First-principles data

Q: What does HSE06 on r2SCAN geometries give for an O atom (bonded to 3 Ga; 3.78 Å from the defect) at an O vacancy with one H 2.9 Å away (charge -1; as H on metal; the missing O was bonded to 3 Ga; the metals nearest to the vacant site are Ga at 1.3 Å, Ga at 1.6 Å, Ga at 2.6 Å, Ga at 3.5 Å and Ga at 3.5 Å) in non-crystalline Ga2O3 (remark: such values missed their lab check; a learned potential made the glass; metals trap two of the electrons)?
A: The oxygen-17 quadrupolar coupling C_Q is 5.13 MHz.

Task: estimate the r2SCAN+rVV10 result for initially bare α-MoO3(010), after replacing 5.4 O per nm² by S (1.29 nm² cell) (remark: the slab may be too thin).
Answer: ΔE_vac vs. the unmodified surface (referenced to the potential deep in the slab) -0.84 eV

Q: What does ωB97M-V//ωB97X-D3(BJ) give for the protonolysis reaction W(CH3O)2Br3(g) + CH3OH(g) → W(CH3O)3Br2(g) + HBr(g) (remark: this method missed its lab check on activation energies; the saddle lies below the separated products; strong spin-orbit coupling is left out)?
A: The activation enthalpy at 298 K relative to the separated reactants on the doublet surface is -10.0 kJ/mol.

Q: What does RPBE//r2SCAN+rVV10 give for the etch reaction InF3(s) + 2 THF(g) → InF3(THF)2(g) of bulk InF3 (R-3c) (remark: only r2SCAN+rVV10 has a lab check's verdict)?
A: The overall reaction energy per atom removed is 0.71 eV.